Calculated properties

We ran r2SCAN, with a whole hole on K2N2Cl [C2/m] (remark: may be 1 to 2 eV off in a magnet with no gap) and found that its position of the first N K-edge XANES peak (full core hole) is 399.15 eV, its N K-edge E0 (first inflection, FCH) is 398.7 eV and its energy of the strongest N K-edge peak (full core hole) is 399.2 eV.